{"compound": "bare W(110)", "system": "reaction Mo(NtBu)2(NMe2)2 → Mo(NtBu)2(NMe2)* + NMe2* (Mo(NtBu)2(NMe2)2 = bis(tert-butylimido)bis(dimethylamido)molybdenum) at a full inhibitor layer of trimethoxy(propyl)silane (bound by Si(nPr)(OMe)3 → SiC5H13O2* + CH2O* + ½ H2; 2.0 per nm²), less one molecule per cell,, 1.48 nm² cell", "method": "r2SCAN+rVV10", "remark": "not checked against measurements; a higher saddle may lie on the way; an unconfirmed saddle; the reference layer relaxed to a lower form", "transition-state energy (relative to the separated reactants) [eV]": -1.49, "activation barrier (from the adsorbed state) [eV]": 0.46, "shift of the transition-state energy by the inhibitor (inhibited less uninhibited surface, each at its best site) [eV]": 3.95}
{"compound": "Si(001)/SiO2/Al2O3 stack", "system": "model's 4 O atoms bonded to one Al and one Si in the amorphous Al2O3 in a stack", "method": "PBEsol on HSE06 geometries", "remark": "atoms' shifts narrowly missed their lab check; one small model of the interface; includes this model's interface dipole", "mean initial-state O 1s binding-energy shift (relative to the mean line inside the amorphous SiO2 on the channel's upper face) [eV]": -0.33, "lowest initial-state O 1s binding-energy shift (relative to the mean line inside the amorphous SiO2 on the channel's upper face) [eV]": -0.59, "highest initial-state O 1s binding-energy shift (relative to the mean line inside the amorphous SiO2 on the channel's upper face) [eV]": -0.11}
{"compound": "bare monoclinic HfO2(-111)", "system": "reaction Hf* + 2 AlCl3(g) → [2 Al in Hf's place, with 2 Cl adsorbed]* + HfCl4(g) at a top Hf atom (originally bonded to 6 O), 1.31 nm² cell", "method": "r2SCAN+rVV10", "remark": "not checked against measurements", "reaction energy of the conversion [eV]": -3.17}
{"compound": "a-InGaZnO4", "system": "O atom (bonded to 1 In and 2 Ga at 1.84 to 2.16 Å), quenched structure 6, no defects", "method": "DFT-r2SCAN", "remark": "such values missed their lab check; a learned potential made the glass", "quadrupole coupling C_Q of ¹⁷O [MHz]": 3.89, "field-gradient asymmetry η": 0.70}
{"compound": "gaseous ZrCl3I⁺", "system": "doublet, cation of: trichloroiodozirconium", "method": "ωB97X-D3(BJ)", "shortest Zr-Cl distance (center to ligand) [Å]": 2.270, "longest Zr-Cl distance (center to ligand) [Å]": 2.294, "Zr-I distance [Å]": 2.821, "Cl-Zr-Cl angle [degrees]": 116, "smallest Cl-Zr-I angle [degrees]": 82, "largest Cl-Zr-I angle [degrees]": 111}
{"compound": "Al-terminated L12 Al3Sc(100) with a flat, clean surface", "system": "surface cell area 134 Å²", "method": "PBEsol + Boltzmann transport", "remark": "the same calculation in r2SCAN missed its lab check on pure metals", "diffuseness 1 - p of electron scattering (share of drift momentum lost, 0 if specular)": 0.019, "added resistivity times thickness per surface of a thick film [μΩ cm nm]": 0.50, "diffuseness 1 - p of electron scattering (share of drift momentum lost, 0 if specular) (before relaxation)": 0.024, "added resistivity times thickness per surface of a thick film (if it were fully diffuse) [μΩ cm nm]": 26.62}
{"compound": "gas-phase reaction B(OtBu)3 + H2O → B(OH)(OtBu)2 + tBuOH", "method": "PBE0-D3(BJ)", "remark": "not checked against measurements", "reaction enthalpy at 298 K [kJ/mol]": -1.6, "reaction entropy at 298 K and 1 bar [J/(mol K)]": 43}
{"compound": "corundum-type gallium oxide", "system": "Fe-for-Ga substitution, charge q = 0, 2S = 5, n_def = 1×10²⁰ cm⁻³", "method": "HSE06 (partly with r2SCAN force constants) + T-matrix and Boltzmann transport", "remark": "the same calculation in r2SCAN missed its lab check; leaves out scattering by the defect's spin or reorientation", "lattice thermal conductivity at 300 K (perpendicular to c) [W/(m K)]": 14.2, "lattice thermal conductivity at 300 K (along c) [W/(m K)]": 15.6}
{"compound": "H–Ti pair (neutral atoms, isolated)", "system": "lowest-energy state found, with respect to the isolated atoms", "method": "scalar-relativistic LDA", "remark": "not checked against measurements", "interaction energy (1.2 Å apart) [eV]": -0.319, "interaction energy (1.3 Å apart) [eV]": -1.490, "interaction energy (1.4 Å apart) [eV]": -2.246}
{"compound": "tetragonal (P42/nmc) Hf0.5Zr0.5O2 with Gd on 3.12% of the cation sites, Ga on 3.12% of the cation sites and compensating vacancies on 1.56% of the O sites", "system": "stress-free, one quasi-random Hf15Zr15GdGaO63 cell", "method": "r2SCAN+rVV10", "remark": "not checked against measurements; the tetragonal cell is distorted, and is tetragonal only on average; 4f levels left out", "computed band gap (counting any defect levels) [eV]": 4.6}
{"compound": "bare Cu(111)", "system": "reaction BuCN → C5H8N* + H* (by C-H scission; BuCN = pentanenitrile), 0.88 nm² cell, gas at 10 Pa", "method": "transition-state theory on optB88-vdW//r2SCAN+rVV10", "remark": "r2SCAN+rVV10 missed its lab check on sticking probabilities", "Arrhenius activation energy of the reaction from the adsorbed state (250 °C) [eV]": 1.12, "log10 of the rate constant of the reaction from the adsorbed state in s⁻¹ (250 °C)": 2.5, "log10 of the reverse rate constant in s⁻¹ (250 °C)": 9.7, "log10 of the reaction probability per collision (250 °C)": -7.8}
{"compound": "perovskite SrTiO3 with 1 La for Sr and 1 Al for Ti in 4 formula units", "system": "lowest arrangement found, (001) film at 0% biaxial strain, space group P1", "method": "DFT-PBEsol", "remark": "not checked against measurements; for one orientation of the dopants", "strain energy relative to the stress-free cell [meV per formula unit]": 1.1, "mean in-plane stress (positive if tensile) [GPa]": 0.9}
{"compound": "Si(001)-2×1 with all other surface sites capped by H", "system": "band of the Ge-H stretch of GeH bonded to Ge and two Si (one mode per cell) at the reacting site after the step SiH3CH3(g) → SiH2CH3* + H* (at the two atoms of one dimer (bare Ge and bare Ge)), computational cell 2.4 nm² in area", "method": "DFT-PBEsol", "remark": "the product may have lower forms", "harmonic wavenumber [cm-1]": 2007}
{"compound": "gas-phase dissociative electron attachment e⁻ + SiCl2(NMe3) → SiCl2⁻ + NMe3", "method": "CCSD(T)//ωB97X-D3(BJ)", "remark": "not checked against measurements", "thermochemical threshold energy at 0 K [eV]": 0.05}
{"compound": "C at the asymmetric 104° grain boundary (2 -3 5)/(-1 0 -1) in MnP-type NiSi", "system": "lowest-lying configuration found, 3.16 solute atoms nm⁻²", "method": "LAK + Landauer transport", "remark": "the same calculation in r2SCAN missed its lab check on pure metals' clean boundaries; the solute changed the boundary's structure; a lower structure may exist; may depend on the cell's size; may not be converged", "specific resistance added to the clean boundary's [fΩ m²]": 0.31, "specific resistance [fΩ m²]": 2.32, "mean electron reflection probability (incident from the (2 -3 5) grain) [%]": 56.5, "mean electron reflection probability (incident from the (-1 0 -1) grain) [%]": 59.5, "Landauer conductance per area [×10¹⁵ S/m²]": 0.2498}
{"compound": "H3PO4 attack on a Ge(OH)3-OGeH3 cluster representing GeO2 with Ge–O bond rupture in aqueous medium", "system": "associative pathway, 3 additional explicit waters, etchant concentration 1 mol/L", "method": "B3LYP-D4/C-PCM", "remark": "this method missed its lab check", "Gibbs energy rise at 25 °C (between the two points that set ωB97M-V's barrier) [kJ/mol]": 27.8}
{"compound": "the gas-phase dissociative electron attachment e⁻ + Mo(C6H6)(CO)3 → Mo(CO)3⁻ + C6H6", "method": "B2GP-PLYP-D3(BJ)//ωB97X-D3(BJ)", "remark": "not checked against measurements", "thermochemical threshold energy at 0 K [eV]": 1.53}
{"compound": "Ge(100)-(2×1), with one Cl on each dimer atom", "system": "etch step (*Ge)2(*GeCl)GeCl + Cl(g) → (*Ge)(*GeCl)GeCl2 + *Ge• (Cl• breaking the Ge-Ge back bond), 1.28 nm² cell", "method": "r2SCAN+rVV10", "remark": "not checked against measurements; its electronic state is in doubt; without the halogen atom's spin-orbit coupling", "reaction energy (from the separated reactants to the product, at the best site found) [eV]": -1.49}
{"compound": "an O vacancy with added F near the interface of amorphous Al2O3 on amorphous In3GaZn2O8", "system": "5.2 Å into the amorphous Al2O3 from interface 1", "method": "DFT-r2SCAN", "remark": "one site in one model; not checked against measurements", "binding energy (positive if bound) relative to a free F atom (charge +1 before and after) [eV]": 7.43}
{"compound": "gaseous MnBr2⁺", "system": "quintet, cation of: manganese dibromide", "method": "ωB97X-D3(BJ)", "Mn-Br distance (center to ligand) [Å]": 2.324, "Br-Mn-Br angle [degrees]": 82}
{"compound": "amorphous multicomponent oxide with In, Ga and Zn cations in a mole ratio of 3:1:2", "system": "O atom (bonded to 2 In and 1 Ga; 3.74 Å from the defect) at interstitial H (charge -1; as H on metal; nearest metals Zn at 1.8 Å, In at 1.9 Å, In at 2.8 Å, Zn at 3.1 Å and Ga at 3.3 Å)", "method": "LAK on r2SCAN geometries", "remark": "such values missed their lab check; a learned potential made the glass; usually not the lowest form at this charge", "quadrupole coupling C_Q of ¹⁷O [MHz]": 4.68}
{"compound": "bare C54-TiSi2(001)", "system": "reaction HfCl4 → HfCl3* + Cl* at a full inhibitor layer of 3-hexyne (bound by hexyne → C6H9* + H*; 2.6 per nm²), less one molecule per cell,, 1.57 nm² cell", "method": "r2SCAN+rVV10", "remark": "not checked against measurements; from a constrained structure, not a true saddle; the slab has a lower form", "transition-state energy (relative to the separated reactants) [eV]": -2.33, "activation barrier (from the adsorbed state) [eV]": 0.96, "shift of the transition-state energy by the inhibitor (inhibited less uninhibited surface, each at its best site) [eV]": 1.06}
{"compound": "the reaction SiI3CH2CHCH2* → CH2CHCH2* + SiI3* on Co/Si-terminated CoSi(100)", "method": "harmonic transition-state theory on rev-vdW-DF2", "remark": "this method missed its lab check on barriers; a lower path, on which other bonds change too, may exist", "log10 of the forward rate constant in s⁻¹ (200 °C)": 2.7, "log10 of the forward rate constant in s⁻¹ (300 °C)": 4.7, "log10 of the forward rate constant in s⁻¹ (400 °C)": 6.0, "log10 of the backward rate constant in s⁻¹ (300 °C, per site at unit coverages)": -6.9, "log10 of the reaction probability per collision from the gas (300 °C)": 0.0}
{"compound": "CO2(ads) → CO(ads) + O(ads) on the Mo(110) surface", "method": "harmonic transition-state theory on r2SCAN+rVV10//rev-vdW-DF2", "remark": "the same calculation in rev-vdW-DF2 missed its lab check on barriers", "log10 of the forward rate constant in s⁻¹ (200 °C)": 10.6, "log10 of the forward rate constant in s⁻¹ (300 °C)": 11.2, "log10 of the forward rate constant in s⁻¹ (400 °C)": 11.5, "log10 of the backward rate constant in s⁻¹ (300 °C, per site at unit coverages)": -3.8, "log10 of the reaction probability per collision from the gas (300 °C)": 0.0}